B1WC run on O4PtTe (space group I-4) finished: calculated bandgap = 1.44 eV